At the r2SCAN+rVV10 level, a short-circuited SrRuO3/PbTiO3/SrRuO3 (001) capacitor with a tetragonal P4mm film and SrO-terminated electrodes (21 cation planes thick, ending in TiO2, cubic perovskite SrRuO3 strained to fit the film, abrupt single-domain model, at the interface that the polarization points toward) (remark: not checked against measurements) shows an areal density of contacts from the film's Ti to the electrode's Sr of 26.6 per nm², a shortest length of contacts from the film's Ti to the electrode's Sr of 3.42 Å, a mean length of contacts from the film's Ti to the electrode's Sr of 3.42 Å, an areal density of contacts from the film's Pb to the electrode's Sr of 6.6 per nm², a shortest length of contacts from the film's Pb to the electrode's Sr of 3.98 Å and a mean length of contacts from the film's Pb to the electrode's Sr of 3.98 Å. At the ωB97M-V//ωB97X-D3(BJ) level, the unimolecular decomposition of the free TiOBr2 cation to O + TiBr2⁺ (remark: not checked against measurements; unsure, as CCSD(T) disagrees) shows a dissociation energy at 0 K of 4.02 eV. At the B2GP-PLYP-D3(BJ)//ωB97X-D3(BJ) level, dissociative electron capture by gaseous CrOF3 to give CrOF2 + F⁻ (remark: not checked against measurements; spin-contaminated) shows a thermochemical threshold energy at 0 K of -0.43 eV. At the GGA-PBEsol level, the Ru vacancy on Al/Ru-terminated Os2Al3-type Ru2Al3(112) (ideal cut, lowest-energy termination) (remark: the same calculation in r2SCAN missed its lab check on pure metals' adatoms; a lower path may exist; this ideal face wouldn't be stable in equilibrium; uses lower magnetic states in which it wasn't relaxed) shows a migration barrier (across [-110]) of 3.88 eV.